Computed values

YGaB₆N₈ in Pmm2, orthorhombic (under 1 GPa) was studied in r²SCAN+rVV10, where its mean atomic volume equals 10 Å³ per atom.

CdTiN2 in I-42d (on the lattice of ZnTiN2) was studied in PBEsol, where its bulk modulus K equals 278 GPa.

Sn₂RbKO₃ in R3̄m, rhombohedral was studied in r2SCAN, where its theoretical bandgap equals 1.3 eV.

Bi₃SbTe₆ in R3m, rhombohedral was studied in GFN1-xTB (tight binding), where its mean atomic volume equals 30 Å³ per atom.

SnGe₄Te₅ in Cm, monoclinic was studied in LDA, where its hole effective mass mh* harmonically averaged over directions equals 0.069 m_e.

Al₄CuIrBa₂ in Amm2, orthorhombic (-1.2% (100) biaxial strain) was studied in r2SCAN, where its mean atomic volume equals 23 Å³ per atom.

Within PET-MAD-S 1.6 (machine-learned potential), Ga₆P₃AsSb₂ in P3m1, trigonal is found to have a bulk modulus K of 64 GPa.

La2AlInO6 in R-3 was studied in MS2, where its theoretical bandgap equals 4.6 eV.